First-principles data

Compound	Case	Method	Remark	log10(k/s⁻¹) from the adsorbed state at 250 °C
a-SiO2 with a surface OH coverage of 4.1 per nm²	reaction O-H* + Ru(cymene)(chd) → O-Ru(chd)(cymene·H)* (Ru(cymene)(chd) = (1,3-cyclohexadiene)(p-cymene)ruthenium) at a full inhibitor layer of acetic acid (bound by AcOH + OH* → C2H3O2* + H2O; 3.4 per nm²), 1.45 nm² surface unit cell, gas-phase pressure of 10 Pa	transition-state theory on rev-vdW-DF2//r²SCAN+rVV10	not checked against measurements; an unconfirmed saddle; one patch of a glass that a learned potential made; the slab has a lower form; with estimated vibrations	-14.3